Calculated properties

Sr2Cu7Al12 [P-3] | DFT-r2SCAN | color coordinate L*: 85 | a* value: 0.00 | yellowness (b*): 1 | colour coordinate C* (CIELAB): 1
Y6RhSe3S2 [C2/m] | DFT-r2SCAN | color coordinate L*: 62 | a* value: 9 | yellowness (b*): 7 | colour coordinate C* (CIELAB): 11
TaNaSb₂O₈ [Cmmm, #65] | DFT-r2SCAN | electron effective mass: 0.37 mₑ
InPtEu [Pnma, #62] | DFT-r2SCAN | EFG V_zz (Eu): 6.75 ×10²¹ V/m² | η_Q(Eu): 0.06 | absolute value of the nuclear quadrupole coupling constant of europium: 147 MHz | highest pure quadrupole resonance frequency of europium: 44.2 MHz | EFG V_zz (In): -8.63 ×10²¹ V/m² | η_Q(In): 0.31